Compound  Space group  Theory  Largest atom-resolved magnetic moment [μB]  Saturation magnetisation μ_0M_s [T]  E(lowest non-FM order) − E(FM) [meV per magnetic atom]
cubic Zr2W2O7  Fd-3m, no. 227  r2SCAN+U  1.43  0.00  -194